Computed values

Within DFT (PBEsol), Na<sub>4</sub>NiPtSe<sub>4</sub> [Cm] is found to have a bulk elastic modulus of 36 GPa.
Within DFT (PBEsol), La<sub>3</sub>Pd<sub>2</sub>Pt<sub>2</sub>Ga<sub>4</sub> [Immm] is found to have a bulk elastic modulus of 100 GPa.
KInF<sub>3</sub> [R-3] was studied in vdW-DF, where its bulk elastic modulus equals 30 GPa.
Within PET-MAD-S 1.6 (machine-learned potential), Ca<sub>4</sub>Mg<sub>3</sub> [R-3] is found to have a bulk elastic modulus of 23 GPa.